{"formula": "ScPd2Sb", "sg": "Fm-3m", "case": "neutral Pd vacancy", "xc": "r²SCAN", "vacancy-induced Δμ_tot [μ_B]": 0.00}
{"formula": "Al6MnTa6(11-26)", "sg": "R-3m", "xc": "r²SCAN", "workfunction [eV]": 4.25}
{"formula": "Ge3NbTa4", "sg": "I4/mcm", "xc": "r²SCAN", "bulk elastic modulus [GPa]": 211}
{"formula": "P8S15Se8TeZn8", "sg": "P1", "xc": "G0W0 with spin-orbit coupling", "theoretical E_gap [eV]": 2.80}
{"formula": "BeSe4Zn3", "sg": "P-43m", "xc": "HSE06", "total magnetic moment per atom [Bohr magnetons per atom]": 0.00}
{"formula": "Ag2Ca", "sg": "Imma", "case": "neutral Va_Ca defect", "xc": "r²SCAN", "vacancy-induced Δμ_tot [μ_B]": 0.00}
{"formula": "K4O10Ta3", "sg": "I4/mmm", "xc": "r²SCAN", "bulk elastic modulus [GPa]": 121}
{"formula": "BiLiSn3Te5", "sg": "R3m", "xc": "r²SCAN+rVV10", "G [GPa]": 21, "E-modulus [GPa]": 52}
{"formula": "CRe2Si2Th2(2 0 -1)", "sg": "C2/m", "xc": "r²SCAN", "workfunction [eV]": 2.98}
{"formula": "SnTe5", "sg": "P2/m", "xc": "r²SCAN+rVV10", "crystal density [g cm⁻³]": 6.51, "decomposition energy ΔEd (compound minus competing phases) [meV/atom]": 42, "cohesive energy per atom [eV per atom]": 2.72, "DOS at the Fermi level [per eV per atom]": 0.40}
{"formula": "Ba4Bi2O(1 0 0)", "sg": "I4mm", "case": "atoms: as cut", "xc": "HSE06, as a correction to r²SCAN+rVV10", "ionization energy I from DFT-HSE06 [eV]": 3.33, "HSE06 electron affinity [eV]": 2.26}
{"formula": "Au2BaBi2", "sg": "P21/m", "xc": "r²SCAN+rVV10", "enthalpy of formation [eV per atom]": -0.57}
{"formula": "Ag16CaCd7S32Si8", "sg": "Cm", "xc": "r²SCANh", "theoretical E_gap [eV]": 2.23}
{"formula": "MnNdO4", "sg": "I41/amd", "xc": "r²SCAN", "mean atomic volume [A^3/atom]": 14.2}
{"formula": "Cs2N4NiO12", "sg": "P-1", "xc": "HSE06", "theoretical E_gap [eV]": 4.95}
{"formula": "CdLi2SiTe4", "sg": "I-4", "xc": "r²SCAN+rVV10", "enthalpy of formation [eV per atom]": -0.61}